DFT results

- Mn3Fe intermetallic (space group No. 71), (010) face: DFT (r2SCAN) specific surface energy 2.1 J/m2
- Mg4Si2O7(NH2)(OH) (space group No. 8), (10-1) face: r2SCAN+rVV10 specific surface energy 0.9 J/m2